## WMoO$_{6}$ (P4/mmm, #123), P4/mmm chemical order, 67% hetero-pairs
DFT-PBEsol results
energy per atom referenced to the Fm-3m atomic arrangement: -0.250 meV atom⁻¹

## ScPb$_{2}$SbO$_{6}$ (P4/mmm, #123), P4/mmm chemical order, 33% hetero-pairs
SevenNet-l3i5 (machine-learned potential) results
energy per atom referenced to the Fm-3m atomic arrangement: 69.46 meV atom⁻¹

## Ca$_{6}$SnGeO$_{2}$ (P4/mmm, #123), P4/mmm chemical order, 33% hetero-pairs
PET-OMat-S (machine-learned potential) results
energy per atom referenced to the Fm-3m atomic arrangement: -2.953 meV atom⁻¹

## Li$_{2}$CaSi (Pm-3m, #221)
DFT-PBEsol results
remark: doubtful: it includes the strain energy of another functional's geometry
energy per atom referenced to the Fm-3m atomic arrangement: 260.0 meV atom⁻¹

## Sr$_{6}$SnPbO$_{2}$ (P4/mmm, #123), P4/mmm chemical order, 33% hetero-pairs
optB88-vdW results
remark: doubtful: it includes the strain energy of another functional's geometry
energy per atom referenced to the Fm-3m atomic arrangement: -0.267 meV atom⁻¹

## Cs$_{2}$AgYBr$_{6}$ (P4/mmm, #123), P4/mmm chemical order, 67% hetero-pairs
vdW-DF results
remark: doubtful: it includes the strain energy of another functional's geometry
energy per atom referenced to the Fm-3m atomic arrangement: 21.36 meV atom⁻¹

## MgSr$_{2}$TeO$_{6}$ (P4/mmm, #123), P4/mmm chemical order, 33% hetero-pairs
DFT-r2SCAN results
energy per atom referenced to the Fm-3m atomic arrangement: 249.7 meV atom⁻¹

## BaCaTi2O6 (P4/mmm), P4/mmm order with 33% unlike pairs
DFT-PBEsol results
energy per atom referenced to the Fm-3m atomic arrangement: -16.01 meV atom⁻¹

## BiCs<sub>2</sub>I<sub>6</sub>Na (P4/mmm, tetragonal), P4/mmm chemical order, 67% hetero-pairs
DFT-PBE results
energy per atom referenced to the Fm-3m atomic arrangement: 23.71 meV atom⁻¹

## Ba$_{2}$YBiO$_{6}$ (P4/mmm, #123), P4/mmm chemical order, 33% hetero-pairs
DFT-PBEsol results
energy per atom referenced to the Fm-3m atomic arrangement: 94.27 meV atom⁻¹

## cesium silver antimony chloride (P4/mmm, #123), P4/mmm chemical order, 67% hetero-pairs
PBEsol+D3 results
remark: doubtful: it includes the strain energy of another functional's geometry
energy per atom referenced to the Fm-3m atomic arrangement: 33.03 meV atom⁻¹

## cesium lithium yttrium chloride (P4/mmm, #123), P4/mmm chemical order, 67% hetero-pairs
DFT-r2SCAN results
energy per atom referenced to the Fm-3m atomic arrangement: 43.55 meV atom⁻¹

## Ba$_{2}$ZrSnO$_{6}$ (P4/mmm, #123), P4/mmm chemical order, 67% hetero-pairs
rigid-ion Morse (force field) results
energy per atom referenced to the Fm-3m atomic arrangement: 1.175 meV atom⁻¹

## Cs2PbSnBr6 (P4/mmm), P4/mmm order with 67% unlike pairs
SevenNet-l3i5 (machine-learned potential) results
energy per atom referenced to the Fm-3m atomic arrangement: -0.157 meV atom⁻¹

## VMn$_{2}$Al (P4$_{2}$/mmc, #131)
DFT-PBEsol results
remark: doubtful: it includes the strain energy of another functional's geometry
energy per atom referenced to the Fm-3m atomic arrangement: 33.76 meV atom⁻¹

## SrPbTi$_{2}$O$_{6}$ (P4/mmm, #123), P4/mmm chemical order, 33% hetero-pairs
WC results
remark: doubtful: it includes the strain energy of another functional's geometry
energy per atom referenced to the Fm-3m atomic arrangement: 0.108 meV atom⁻¹

## LiPdGa$_{2}$ (Pm-3m, #221)
AM05 results
remark: doubtful: it includes the strain energy of another functional's geometry
energy per atom referenced to the Fm-3m atomic arrangement: 67.52 meV atom⁻¹

## Cs2NaYCl6 (P4/mmm), P4/mmm order with 67% unlike pairs
PET-OMat-S (machine-learned potential) results
energy per atom referenced to the Fm-3m atomic arrangement: 36.31 meV atom⁻¹

## BaSrTi2O6 (P4/mmm), P4/mmm order with 33% unlike pairs
DFT-HSE06 results
remark: doubtful: it includes the strain energy of another functional's geometry
energy per atom referenced to the Fm-3m atomic arrangement: -7.143 meV atom⁻¹

## LiAg$_{2}$Sn (Pm-3m, #221)
DFT (LDA) results
remark: doubtful: it includes the strain energy of another functional's geometry
energy per atom referenced to the Fm-3m atomic arrangement: 67.88 meV atom⁻¹

## Ba1 Hf2 O6 Sr1 (P4/mmm), P4/mmm chemical order, 67% hetero-pairs
DFT-PBEsol results
remark: doubtful: it includes the strain energy of another functional's geometry
energy per atom referenced to the Fm-3m atomic arrangement: -1.630 meV atom⁻¹

## CoTiF6 (P4/mmm), P4/mmm order with 67% unlike pairs
MACE-MPA-0 (machine-learned potential) results
energy per atom referenced to the Fm-3m atomic arrangement: 35.73 meV atom⁻¹

## Pd$_{2}$LiBi (P4/mmm, #123), P4/mmm chemical order, 33% hetero-pairs
DFT-PBE results
remark: doubtful: it includes the strain energy of another functional's geometry
energy per atom referenced to the Fm-3m atomic arrangement: 107.5 meV atom⁻¹

## BaSrZr$_{2}$O$_{6}$ (P4/mmm, #123), P4/mmm chemical order, 67% hetero-pairs
DFT-PBE results
remark: doubtful: it includes the strain energy of another functional's geometry
energy per atom referenced to the Fm-3m atomic arrangement: -1.523 meV atom⁻¹